Simulation summary

rev-vdW-DF2 gives Br-substituted ZrSi2(021) (Si-terminated, one Si → Br, site depth 0.4 Å) (axes c < a < b) (remark: this method missed its lab check on pure metals) a formation energy of substitutional Br on the Si site relative to HBr(g) − 1/2 H2(g) and Si(s) of -1.42 eV and an energy change on moving the impurity to this site from an equivalent site 5.3 Å below the surface of -3.03 eV.

rev-vdW-DF2 predicts that substitutional Ir at the Mo site 1.1 Å below the Si-terminated (112) surface of tetragonal MoSi2 (remark: this method missed its lab check on pure metals) has a substitution energy of Ir for Mo relative to bulk Ir and bulk Mo of -0.21 eV and an energy change on moving the impurity to this site from an equivalent site 5.0 Å below the surface of -0.66 eV.

BEEF-vdW on rescaled rev-vdW-DF2 geometries predicts that Al in place of one Rh atom 1.8 Å below the Rh(100) surface (remark: the same calculation in rev-vdW-DF2 missed its lab check on pure metals) has a substitution energy of Al for Rh relative to bulk Al and bulk Rh of -1.99 eV and an energy change on moving the impurity to this site from an equivalent site 3.7 Å below the surface of -0.30 eV.

rev-vdW-DF2 gives Cl in place of one Ta atom 3.7 Å below the N-terminated ε-TaN(10-11) surface (Cl relaxes off the site) (remark: this method missed its lab check on pure metals; metastable, as a structure with a displaced host atom lies over 1 eV lower) a formation energy of substitutional Cl on the Ta site relative to HCl(g) − 1/2 H2(g) and Ta(s) of 7.41 eV.